tetragonal ordered Mg0.8Zn0.2Cu in P4/mmm, (110) face, 4.4 Å thick film
functional: HSE06
work function Φ: 3.53 eV

tetragonal Sc2TiPt9 in P4/mmm, neutral Pt-site vacancy (V_Pt) (site 2 of 4), 24 atoms per supercell, pure elements as reference
functional: PET-OMat-S (machine-learned potential)
defect formation energy: 1.81 eV

ZnS2C2O6F6 in R-3, sheet, 1 layer
functional: HSE06+D3
mean nearest-neighbor separation: 1.426 Å
distance between the outermost atomic planes: 7.789 Å
lattice constant a: 4.957 Å

ScHf4Zn5 in P4/mmm, (110) surface, 4.6 Å film
functional: r²SCAN
mean nearest-neighbor separation: 2.763 Å
vertical distance between the film's topmost and bottommost nuclei: 2.640 Å
separation of the closest pair of atoms: 2.733 Å

tetragonal Cr2InSe4 in I41/amd, Cd substituting for In (Cd_In), 1 out of 4
functional: PBEsol
lattice constant a: 7.615 Å
unit-cell parameter c: 10.78 Å
average bond length at the dopant site (4 nearest neighbors): 2.620 Å
relative variation of the volume per atom: -0.731 %

La2Zn4InGa3 in P-4m2
functional: HSE06
density of states within about 0.4 eV of the Fermi energy: 0.233 states/eV per atom

monoclinic InSbSe in Cm, 2D sheet, 2 monolayers
functional: HSE06+D3
remark: doubtful
CBM depth below vacuum: 3.56 eV

YNbN2 in Pnma, (100) surface, 8.4 Å film
functional: PBEsol
remark: doubtful: this method may have relaxed the cell to another structure than the given one
density of states within about 0.2 eV of the Fermi energy: 0.437 states/eV per atom